First-principles data

We ran r2SCAN+rVV10 on CsAgHgSe2 in Cmme and found that its bulk modulus B is 29 GPa.
We ran r²SCAN on ZnNiMn6C2 in Fm-3m and found that its theoretical band gap E_g is 0.0 eV.